Computed values

crystal; symmetry; system; functional; remark; result
C6H4N2O4; P21/c; at 3 GPa; r2SCAN+D3(BJ); -; electron effective mass m* 2.21 mₑ
AlWTiC; P6̄m2; -; r2SCAN; -; "lattice parameter a 3.009 Å; length of lattice vector c 13.64 Å; crystallographic density Dx 8.404 g/cc; nearest-neighbor distance averaged over all atoms 2.280 Å; shortest W nearest-neighbour distance 2.126 Å; d_max from W to its first coordination shell 2.126 Å"
Al₃Ga₄Sb₄As₃; Imm2; -; HSE06; -; calculated Eg^dir 1.136 eV
Cs2LaRuO6; Fm-3m; -; BEEF-vdW; without LO-TO splitting; ω_max(Γ) 685 1/cm
Ba2Cl3Br; P-3m1; -; PBEsol; -; "hole effective mass (harmonic mean over directions) 0.925 mₑ; elastic stiffness coefficient c11 54.52 GPa; elastic stiffness coefficient c12 57.19 GPa; elastic stiffness coefficient c13 15.69 GPa; elastic stiffness coefficient c33 22.25 GPa"
AuZnI3; C2/m; on the lattice of InZnI3; HSE06; doubtful: a control may not isolate what it is meant to, or may not be quite as described; "strong-absorption edge at α = 10 × 10⁴ cm⁻¹ 3.498 eV; R(589 nm) 14.22 %; real refractive index (589 nm) 2.211; extinction coefficient κ (λ = 589 nm) 0.000; real refractive index (193 nm) 2.113; extinction coefficient κ (λ = 193 nm) 1.287"
Cr4Fe2AlGa; Pmmn; -2% biaxial strain in the (010) plane; LDA; -; DOS near EF (about ±0.4 eV) 0.821 states/eV per atom
ordered Zr₀.₅Ti₀.₅O₂; P4̄2₁m; +1% uniaxial strain along [001]; PBEsol; -; "hole effective mass (harmonic mean over directions) 2.227 mₑ; strain energy per atom 1.256 meV atom⁻¹; uniaxial tensile stress (negative in compression) 3.642 GPa"